{"compound": "In2STe2", "space_group": "Imm2", "system": "(100) facet, 6.5 Å thin film", "method": "EV93", "valence band maximum below the vacuum level [eV]": 5.4}